Calculated properties

amorphous InGaZnO_x (In/Ga/Zn molar ratio 2/3/1), In atom (with a share of the trapped electrons; neighbours O at 2.07, 2.12 and 2.17 Å; nearest metal In at 2.77 Å; 1.47 Å from the defect) at an O vacancy with one H 2.6 Å away (charge -1; as H on metal; the missing O was bonded to 3 In; the metals nearest to the vacant site are In at 1.5 Å, In at 2.0 Å, In at 2.3 Å, Ga at 3.1 Å and Zn at 3.2 Å)
functional: DFT-r2SCAN
remark: a learned potential made the glass; metals trap two of the electrons, and in HSE06 such forms are almost never as stable as charge +1
sphere-projected s population difference for the same atom (defective minus defect-free): 0.14

the aqueous reaction H2O + H16GeO2Si9 (SMILES [OH][Ge]1([OH])[SiH]2[SiH2][SiH]3[SiH2][SiH]([SiH2]2)[SiH2][SiH]1[SiH2]3) → H18GeO3Si9 (SMILES [OH][Ge]([OH])([OH])[SiH]1[SiH2][SiH]2[SiH2][SiH2][SiH2][SiH]([SiH2]2)[SiH2]1), undissociated molecules at 1 mol/L in pure water, no explicit solvent
functional: PBE0-D3(BJ)/SMD//B3LYP-D4
remark: checked against only a few measurements
ΔG_rxn at 25 °C: 17.7 kJ/mol

OH-terminated α-cristobalite SiO2(101) with 4.9 single Si-OH groups per nm², band of the Y-O stretch of OH bonded to Y (one mode per cell) at the reacting site before the step Y-O-H* + HfCl4 → Y-O-HfCl3* + HCl (earlier: YCp3 binds at O-H and loses Cp as CpH, then H2O replaces the grafted group's Cp with OH, releasing CpH (twice)), 1.6 nm² cell
functional: rev-vdW-DF2
remark: such values missed their lab check in r2SCAN+rVV10; one OH had gained or lost an atom beforehand, which the equation doesn't show; less sure, as it couples to atoms that were held
harmonic vibrational frequency: 591 cm-1

interstitial Ga in amorphous Ti35Al15N50, relaxed from the largest voids, mean over sites
functional: DFT-r2SCAN
remark: this method missed its lab check; a learned potential made the glass; single hops understate the barrier to diffusion
lowest hopping barrier (single jump): 1.22 eV
transition-state solution energy for the easiest hop, relative to bulk gallium: 2.78 eV

diamond-cubic Ge (Fd-3m) with 3.12% of its atoms replaced by Zn (1.4×10²¹ cm⁻³), periodic array of neutral dopants, at the undoped r2SCAN lattice
functional: DFT-r2SCAN
remark: not checked against measurements
calculated band gap change due to dopant-induced lattice strain alone: 0.003 eV

t-Hf0.5Zr0.5O2 (001) slab in vacuum (P42/nmc, 6 cation layers), indexed on a 3.6 × 3.6 × 5.2 Å cell, Hf and Zr in alternate planes, with 1 HF taken up on each face per 26 Å² cell
functional: r²SCAN+rVV10
remark: not checked against measurements; the film left that phase as it relaxed, and what it became depends on the search; sensitive to the arrangement of H
mean d(M–F_2c) on the lower-E_vac face: 2.13 Å
mean Bader (AIM) charge per F atom bonded to 2 cations at the face whose vacuum level lies lower: -0.76 e
mean d(M–O_2c) on the lower-E_vac face: 1.99 Å
mean Bader (AIM) charge per O atom bonded to 2 cations at the face whose vacuum level lies lower: -1.26 e
mean d(M–O_3c) on the lower-E_vac face: 2.09 Å
mean Bader (AIM) charge per O atom bonded to 3 cations at the face whose vacuum level lies lower: -1.31 e

reaction Mo(EtCp)* + H* → Mo* + EtCpH* on Mo(110), EtCpH: 1-ethylcyclopentadiene
functional: harmonic transition-state theory on RPBE//rev-vdW-DF2
remark: an adsorbate's ring lies on the surface, and has nearly left its metal; the saddle is only one stage's, and another may be higher; DFT didn't follow the whole path
base-10 logarithm of the per-site forward rate constant in s⁻¹ at 200 °C and unit coverages: -6.4
base-10 logarithm of the per-site forward rate constant in s⁻¹ at 300 °C and unit coverages: -3.0
base-10 logarithm of the per-site forward rate constant in s⁻¹ at 400 °C and unit coverages: -0.7

non-crystalline HfO2 layer over a non-crystalline InGaZnO4 underlayer, O atom (bonded to 1 H at 0.97 Å, 1 Ga at 1.81 Å and 1 Zn at 2.05 Å; bonded to the added H; 5.9 Å into the amorphous InGaZnO4 from the interface) at an O vacancy with added 2 H (charge +4; 5.5 Å into the amorphous InGaZnO4 from the interface) in a stack
functional: DFT-HSE06
remark: one small model of the interface; includes a wider rearrangement of the stack; atoms move off their sites; the passivant doesn't stay bonded at the defect
ground-state O partial charge from intrinsic atomic orbitals: -0.85 e

InP (space group F-43m), interstitial H at the perfect screw dislocation, Burgers vector 1/2⟨110⟩, line along ⟨110⟩, core structure: glide set, reconstructed with a double period, one defect per 16.7 Å of line
functional: dielectric-dependent r²SCAN hybrid on r²SCAN geometries
remark: the same calculation in r2SCAN missed its lab check in Si
defect–dislocation binding energy for q = +1, positive for attraction: 1.06 eV

GB diffusion of Al in the Σ5 (210)[001] symmetric tilt GB of fcc Rh
functional: RPBE
remark: the same calculation in r2SCAN missed its lab check
Em of the substitutional Al–Rh vacancy pair along [001]: 1.19 eV
Em of the substitutional Al–Rh vacancy pair along [1-20]: 1.42 eV
Al interstitial/interstitialcy migration energy, [001] direction: 1.12 eV
Al interstitial/interstitialcy migration energy, [1-20] direction: 1.60 eV

reaction Ir(EtCp)(chd)* → Ir(cyclo[C(CHCH3)CHCHCHCH])(chd)* + H* on Ir(111) precovered with 5.6 CO per nm², 1.61 nm² cell, chd: 1,3-cyclohexadiene
functional: rev-vdW-DF2
remark: this method missed its lab check on clean surfaces' barriers
Ea from the adsorbed reactant: 0.79 eV
ΔETS relative to the clean surface (gas-phase reference for both): 0.26 eV

adsorbed Al(N(CH3)2)F2 on the Al-terminated (10-11) facet of Ni2Al3
functional: optB88-vdW//rev-vdW-DF2
remark: the same calculation in rev-vdW-DF2 missed its lab check on binding energies
Gibbs free energy change on adsorption (harmonic) at 200 °C and 10 Pa: -1.58 eV
Gibbs free energy change on adsorption (harmonic) at 300 °C and 10 Pa: -1.29 eV
Gibbs free energy change on adsorption (harmonic) at 400 °C and 10 Pa: -1.00 eV

gas-phase ligand exchange between Ta(N(CH3)2)5 and SiH2Cl2 yielding Ta(N(CH3)2)4(SiHCl2) and HN(CH3)2
functional: ωB97M-V//ωB97X-D3(BJ)
remark: not checked against measurements
TS enthalpy at 298 K relative to separated reactants (singlet pathway, step 2 of 2): 78.5 kJ/mol

amorphous InGaZnO_x (In/Ga/Zn molar ratio 1/1/2), Zn atom (neighbours O at 1.92, 1.97, 2.00 and 2.21 Å; nearest metal Zn at 2.91 Å; 2.33 Å from the defect) at interstitial H (charge +1; as a hydroxyl; nearest metals Zn at 2.3 Å, Zn at 2.4 Å, Ga at 2.8 Å, Zn at 3.1 Å and Ga at 3.2 Å)
functional: r²SCAN ΔSCF
remark: not checked against measurements; a learned potential made the glass; without the cell's charged background, about 0.2 eV higher per unit of positive charge
Zn 2p chemical shift in binding energy, referenced to the average of all Zn sites in the defect-free film: 0.54 eV

methyl-terminated OSG (SiCOH) with Me/Si ≈ 0.33 (Si30C10O55H30 cell), reaction Si-CH3 + HBr → Si-Br + CH4 of one molecule with one Si-CH3 bond, at one 1.83 Å bond picked as typical, with the attacked Si bonded to 3 O and 1 C, and the leaving C to 3 H and 1 Si at angles of 110°, 111° and 111° to the bond
functional: PBE0-D3(BJ) on r²SCAN+rVV10 geometries
remark: the same calculation in r2SCAN+rVV10 missed its lab check on reaction energies; the glass is a bond-switching model
ΔE_rxn (vs. free molecule + empty glass, by-product removed to the gas phase, negative = favourable): -0.93 eV

bare monoclinic-phase HfO2 (001) substrate, C atom (in C5HF6O2; bonded to O and 2 C, and to O of the surface) of reacted hexafluoroacetylacetone (enol) (split into C5HF6O2 (on Hf and O) and H (on O)), coverage 0.95 per nm²
functional: PBEsol ΔSCF on r²SCAN+rVV10 geometries
remark: not checked against measurements; the surface is metastable, as it has a lower form; other products may be lower
BE(C 1s) minus that of C bonded to O and 2 C in H(hfac) gas with non-H neighbors at 1.23, 1.43 and 1.54 Å: -0.50 eV

gaseous Co(EtCp)2, name: bis(ethylcyclopentadienyl)cobalt
functional: G0W0@ωB97X-D3(BJ)//ωB97X-D3(BJ)
remark: not checked against measurements
binding energy of occupied level 1, counted from the highest, with levels of like energy grouped: 5.6 eV
binding energy of occupied level 2, counted from the highest, with levels of like energy grouped: 6.9 eV
binding energy of occupied level 3, counted from the highest, with levels of like energy grouped: 7.6 eV
binding energy of occupied level 4, counted from the highest, with levels of like energy grouped: 7.9 eV
binding energy of occupied level 5, counted from the highest, with levels of like energy grouped: 8.2 eV
binding energy of occupied level 6, counted from the highest, with levels of like energy grouped: 8.3 eV

amorphous In-Zn oxide (In:Zn = 5:1), O atom (of a hydroxyl; neighbours In at 2.12 Å (which has 5 O), In at 2.21 Å (6 O); H at 0.993 Å; 0.99 Å from the defect) at interstitial H (charge +1; as a hydroxyl; nearest metals In at 2.6 Å, In at 2.7 Å, In at 2.8 Å, In at 2.9 Å and In at 3.1 Å)
functional: LAK ΔSCF on r²SCAN geometries
remark: a learned potential made the glass; without the cell's charged background, about 0.2 eV higher per unit of positive charge
O 1s chemical shift in binding energy, referenced to the average of all O sites in the defect-free film: 1.40 eV

uncovered GaN (10-10) crystal face, etch step *GaBr + HBr(g) → *GaBr-Br + H (on 1 N), where Br is shared with Ga (HBr splitting its H-Br bond; once the site has reacted with 1 HBr), 0.99 nm² cell
functional: rev-vdW-DF2//r²SCAN+rVV10
remark: not checked against measurements; a barrierless path may exist; the molecule first splits at other atoms; the product isn't quite the equation's; the saddle may be that of another motion
energy barrier for the reverse reaction, starting from an intermediate: 2.29 eV

gaseous FeCl2(CO)2, name: dicarbonyldichloroiron
functional: CCSD(T)//ωB97X-D3(BJ)
remark: not checked against measurements; a ground state's spin is unsure
ionization energy (adiabatic): 8.89 eV

rock salt PbSe, Sn substituting for Se, with the pure elements as reservoirs
functional: DFT-HSE06
remark: not checked against measurements
E_form at the VBM (q = +4): 1.69 eV

WSi2 (space group I4/mmm), Cl trapped at a vacancy of W, Cl next to 5 Si
functional: PBEsol on rescaled r²SCAN geometries
remark: not checked against measurements
binding energy of interstitial chlorine to the vacancy excluding ZPE (positive for attraction): 5.75 eV
trapping energy of interstitial chlorine at the vacancy (positive if trapping is favourable, including r2SCAN zero-point energy): 5.77 eV

Ni3Si (space group #221), Nb substituting for Ni
functional: RPBE on r²SCAN geometries
remark: not checked against measurements
solution energy of Nb relative to bulk Nb and bulk Ni: 1.01 eV

H-Ge(110) surface with each top Ge atom singly terminated, etch step (*Ge)(*GeH)2GeH + Br2(g) → (*Ge)(*GeH)GeHBr + *GeHBr (Br2 breaking the Ge-Ge chain bond), 1.36 nm² cell
functional: HSE06-D3(BJ)//r²SCAN+rVV10
remark: not checked against measurements
energy of reaction (infinitely separated reactants to product): -1.28 eV
reaction energy from separated reactants to product at the most favorable site found: -1.68 eV

NiSi (space group #62), Ca substituting for Si
functional: RPBE on r²SCAN geometries
remark: not checked against measurements
solution energy of Ca relative to bulk Ca and bulk Si: 1.65 eV

rhombohedral perovskite LaAlO3, N substituting for O, net spin 2 μB at charge +1 and 1 μB at charge 0
functional: DD-r²SCAN + one-dimensional multiphonon theory with HSE06 coupling
remark: one charge is never the lowest (negative U); the spin is unsure; the carrier changes its orbital on the way; such values missed their lab check badly, and real capture can be far faster
hole capture cross-section σp at 300 K via direct multiphonon emission, defect charge q = 0 before capture: 1.9e-17 cm²

SiHCl2–H bond-breaking step SiH2Cl2* → SiHCl2* + H* on Si-terminated TaSi2(10-12) with 3.9 N(CH3)2 nm⁻² preadsorbed, 1.53 nm² cell
functional: harmonic transition-state theory on RPBE//rev-vdW-DF2
remark: an adsorbed state may be short-lived; it may split as it lands; the layer rearranges into a higher form than its reference, and a lower one may exist; getting through the layer probably has a higher barrier; the reactant is unbound in this method, so this means little
base-10 logarithm of the forward reaction rate constant in s⁻¹ at 200 °C: 1.1
base-10 logarithm of the forward reaction rate constant in s⁻¹ at 300 °C: 2.8
base-10 logarithm of the forward reaction rate constant in s⁻¹ at 400 °C: 4.0

S_O defect near the amorphous HfO2/1L WS2 interface, 6.0 Å into the amorphous HfO2 from interface 1, at a site bonded to 3 Hf
functional: HISS
remark: one site in one model; shallow levels aren't counted
most stable charge state for EF at the valence band maximum of monolayer WS2: 2 e
equilibrium charge state (EF at the 1L-WS2 CBM): 0.00 e

SiC (space group #216), indium on the silicon sublattice at the Si-core Lomer dislocation, Burgers vector 1/2⟨110⟩, line along ⟨110⟩, glide plane (001), core structure: 5/7 ring, one defect per 12.3 Å of line
functional: DFT-r2SCAN
remark: the crystal between the cell's cores is strongly sheared
shortest interatomic distance from In in the bulk crystal (charge state -1): 2.12 Å
Lowdin charge of In, bulk defect in charge state -1: 0.66 e

ScAl (space group Pm-3m), Ca migration by the vacancy mechanism, starting from Ca on Al's site and a vacancy of Al, whose lowest pair has Ca moved to Sc's site
functional: DFT-r2SCAN
QTAIM charge of Ca in the ground-state configuration: 1.16 e
magnetic moment of the calcium atom in the minimum-energy configuration: 0.04 μB
defect relaxation volume in the ground state: 18.9 Å³
nearest calcium-aluminum separation in the lowest-energy state: 2.95 Å
nearest calcium-scandium separation in the lowest-energy state: 3.18 Å

gaseous Mn(EtCp)(OH), name: (ethylcyclopentadienyl)(hydroxo)manganese
functional: ωB97M-V without VV10//ωB97X-D3(BJ)
remark: not checked against measurements
electronic contribution to the mean static polarizability: 16.1 Å³

monoclinic (P21/c) Hf0.25Zr0.75O2 with Y on 12.5% of the cation sites and compensating vacancies on 3.12% of the O sites, stress-free, one quasi-random Zr21Hf7Y4O62 cell
functional: r²SCAN+rVV10
remark: not checked against measurements; a more distorted form of the stress-free polar phase is lower
energy relative to the polar orthorhombic Pca2_1 phase: -32.4 meV per formula unit